DFT results

crystal  symmetry  system  theory  remark  substitution energy [eV]
ZrSe$_{3}$  P2$_{1}$/m  Ge$_{Se}$ (site 2 of 3), 1-in-24 replacement  r2SCAN+rVV10  -  1.36
Cu2Al3  P-3m1  Si substituting for Al (6-fold site), 1 in 18  r2SCAN+SOC  -  1.06
cubic InP  F-43m  Hf$_{In}$, 1-in-16 replacement  SevenNet-l3i5 (machine-learned potential)  -  -0.82
Sn$_{3}$O$_{4}$  P2$_{1}$/c  Pb$_{Sn}$ (3-fold site), 1-in-12 replacement  hybrid DFT (HSE06)  doubtful: it includes the strain energy of another functional's geometry  0.35
ordered InP$_{0.5}$As$_{0.25}$Sb$_{0.25}$  Cm  Se$_{As}$ (site 2 of 2), 1-in-4 replacement  PET-OMat-S (machine-learned potential)  -  -0.48
Ta$_{5}$Rh  P4/mmm  Sn$_{Ta}$ (site 2 of 3), 1-in-20 replacement  TM  doubtful: it includes the strain energy of another functional's geometry  -0.43
Ti$_{3}$Mo$_{3}$Ru$_{7}$  R3m  Hf$_{Mo}$ (next to 4 Mo and 12 Ru), 1-in-12 replacement  DFT (LDA)  doubtful: it includes the strain energy of another functional's geometry  -1.91
Si$_{6}$C$_{5}$Ge  C222  P$_{C}$ (site 3 of 3), 1-in-20 replacement  PET-OMat-S (machine-learned potential)  -  0.44
ordered Ge$_{1.5}$Si$_{3.5}$C  P3m1  Sb$_{Ge}$ (next to 1 Ge and 3 Si), 1-in-12 replacement  DFT (r2SCAN)  -  1.21
double perovskite Sr$_{2}$AlNbO$_{6}$  -  Mo$_{Al}$, 1-in-4 replacement  hybrid DFT (HSE06)  doubtful: it includes the strain energy of another functional's geometry  4.09
V6AlSn  Pm-3  Si substituting for Al, 1 in 4  DFT (PBEsol)  -  -1.51
Al$_{2}$WO$_{6}$  P4$_{2}$/mnm  Ta$_{W}$, 1-in-4 replacement  DFT (PBEsol)  -  -0.62
A15 V$_{3}$Au  -  Cd$_{V}$, 1-in-24 replacement  vdW-DF3-opt1  doubtful: it includes the strain energy of another functional's geometry  0.91
Mg2LaPd2  I4/mmm  Gd substituting for La, 1 in 5  DFT (r2SCAN)  -  0.30
Zn$_{2}$SiO$_{4}$ phase II  -  Se$_{Zn}$, 1-in-12 replacement  DFT (PBEsol)  -  4.66
Rb$_{2}$Mn$_{3}$O$_{4}$  P-1  Fe$_{Mn}$ (site 2 of 2), 1-in-12 replacement  DFT (r2SCAN)  not the ground state  1.15
TiMoSiGe  Pmm2  Bi$_{Ge}$, 1-in-8 replacement  DFT (LDA)  doubtful: it includes the strain energy of another functional's geometry  1.74
La$_{4}$InTe$_{3}$  I4/mmm  Pb$_{In}$, 1-in-4 replacement  TM  doubtful: it includes the strain energy of another functional's geometry  -0.55
Na$_{2}$ZnSn$_{2}$S$_{6}$  Fdd2  Sb$_{Sn}$, 1-in-8 replacement  vdW-DF2  doubtful: it includes the strain energy of another functional's geometry  1.17
B11 TiAg  -  W$_{Ti}$, 1-in-16 replacement  PET-OMAD-S (machine-learned potential)  -  0.89
Bi3Sb3S4Te5  P1  Mg substituting for Bi (next to 3 S and 3 Te), 1 in 6  DFT (LDA)  doubtful: it includes the strain energy of another functional's geometry  -1.32
hexagonal-diamond Ge  -  Cu$_{Ge}$, 1-in-48 replacement  DFT (LDA)  doubtful: it includes the strain energy of another functional's geometry  1.30
Cu$_{5}$SnAs  P4/mmm  Pb$_{As}$, 1-in-4 replacement  MACE-MPA-0 (machine-learned potential)  -  1.01
Y$_{2}$Ni$_{4}$GeSb$_{3}$  P-4m2  Bi$_{Sb}$ (4-fold site), 1-in-12 replacement  DFT (r2SCAN)  -  1.04